Compound	Space group	System	Method	Remark	Result
MgCuF4 (magnesium copper fluoride)	P21/c	-	hybrid DFT (HSE06)	without LO-TO splitting	highest phonon wavenumber at q = 0 (without LO–TO splitting) 544 cm⁻¹
SnHgAg2S3Se	Cm	uniaxial strain ∥ [010]: -1%	DFT (r2SCAN)	-	softest optical mode frequency at q = 0 (negative if unstable) 20.32 cm⁻¹